Calculated properties

Formula  Space group  Case  Method  Result
MnP-type NiSi  Pnma  at 12 GPa  r²SCAN  longest distance from Si to its first shell of neighbours 2.595 Å; change in volume -5.756 %
monoclinic HfSi2N4  Cc  ε_[100] = -3.6%, uniaxial  PBE  longest distance from Si to its first shell of neighbours 1.915 Å; mean transverse strain 0.883 %
monoclinic ordered SnGe1.5Si0.5N4  C2  biaxially strained by +2.4% in the (001) plane  PBE  longest distance from Si to its first shell of neighbours 1.791 Å; strain normal to the (001) plane -1.512 %
orthorhombic tridymite (SiO2)  C222_1  ε_[100] = -0.75%, uniaxial  PBE  longest distance from Si to its first shell of neighbours 1.627 Å; mean transverse strain -0.093 %
monoclinic TiSiO4  C2  ε_[001] = +4.5%, uniaxial  r²SCAN  longest distance from Si to its first shell of neighbours 1.625 Å; mean transverse strain 0.308 %
monoclinic RuCoNi2Si8  P2/m  biaxially strained by -3% in the (001) plane  PBE  longest distance from Si to its first shell of neighbours 3.012 Å; strain normal to the (001) plane 3.067 %
monoclinic ordered Sn0.5Si0.5O2  C2  biaxially strained by -1.5% in the (100) plane  PBE  longest distance from Si to its first shell of neighbours 1.643 Å; strain normal to the (100) plane 0.409 %
orthorhombic TiPdSi2  Pmc2_1  biaxially strained by +2% in the (010) plane  PBE  longest distance from Si to its first shell of neighbours 2.928 Å; strain normal to the (010) plane -2.570 %
monoclinic Ge4Si5C5  Cm  ε_[100] = -3.6%, uniaxial  r²SCAN  longest distance from Si to its first shell of neighbours 2.311 Å; mean transverse strain 0.968 %
Si3Ge5  Pm  -1% biaxial strain in the (010) plane  PBEsol  longest distance from Si to its first shell of neighbours 2.412 Å; strain normal to the (010) plane 0.523 %
Hf4Sn2SiGeO16  Pmmm  +1% uniaxial strain along [010]  PBE  longest distance from Si to its first shell of neighbours 1.965 Å; mean transverse strain -0.168 %
orthorhombic CoAuSi2  Pmn2_1  ε_[100] = -2.4%, uniaxial  PBE  longest distance from Si to its first shell of neighbours 2.704 Å; mean transverse strain 0.951 %